DFT results

AgScTe2 [P2/m] by r2SCAN + spin-orbit coupling → r2SCAN gap with SOC 0.31 eV
VSb(SeO3)4 [P21/c] by DFT-r2SCAN → magnetic moment per atom 0.1 μB/atom